DFT results

## FeNi2O3 in P-3m1
vdW-DF-C09 results
remark: not the ground state
heat of formation: -0.9 eV/atom